DFT results

With r²SCAN+rVV10, against HSE06's band edges, we obtain for a hydrogen interstitial defect in wurtzite InSb a formation energy of H_i⁺ at the VBM of 1.60 eV.